First-principles data

formula, system, theory, remark, "mean Bader charge of the cations in cation layer 1, counted inward from the surface and averaged over the two faces [e]", "mean Bader charge of the cations in cation layer 2, counted inward from the surface and averaged over the two faces [e]", "mean Bader charge of the cations in cation layer 3, counted inward from the surface and averaged over the two faces [e]"
a free-standing (100) film of 6 cation layers cut from monoclinic (P21/c) HfO2, with 2 NH3 taken up on each face per 27 Å² cell, r2SCAN+rVV10, not checked against measurements, 2.60, 2.65, 2.65